pristine TiN(100), reaction ZrCp(NMe2)3 → Zr(C5H5)(NMe2)2* + NMe2* (ZrCp(NMe2)3 = (cyclopentadienyl)tris(dimethylamido)zirconium), A = 1.16 nm² per cell
functional: optB88-vdW//r2SCAN+rVV10
remark: r2SCAN+rVV10 missed its lab check on barriers; a higher saddle may lie on the way; a structure isn't fully relaxed; crowded by its periodic images
activation barrier from the adsorbed state: 0.82 eV
TS energy relative to separated reactants: -1.43 eV

a-Si3N4 with 4.3 NH2/nm² and 4.3 NH/nm², reaction CCTBA → Co2(CO)5(C6H10)* + CO (CCTBA = dicobalt hexacarbonyl tert-butylacetylene), A = 1.16 nm² per cell
functional: rev-vdW-DF2//r2SCAN+rVV10
remark: r2SCAN+rVV10 missed its lab check on barriers; a lower, reacted state exists; its edge-sharing tetrahedra may be unusually reactive; one patch of a glass that a learned potential made; the adsorbed and transition states count from slightly different forms of the surface; the reference surface relaxed to a lower form; the slab has a lower form
activation barrier from the adsorbed state: 1.37 eV